Simulation summary

- Y2Pd3PtIn2 [P3m1, trigonal]: r2SCAN (remark: metallic, and in good metals electrons carry most of the heat) Pugh ratio (K/G) 3.22, longitudinal acoustic velocity 4.14 km/s, shear sound velocity 1.94 km/s, average sound velocity 2.18 km/s, ΘD 239 K, minimum lattice thermal conductivity 0.60 W/mK
- Ag2HgSnTe3S [Cm, monoclinic]: r2SCAN+rVV10 Pugh ratio (K/G) 3.16, longitudinal acoustic velocity 2.97 km/s, shear sound velocity 1.40 km/s, average sound velocity 1.58 km/s, ΘD 150 K, minimum lattice thermal conductivity 0.33 W/mK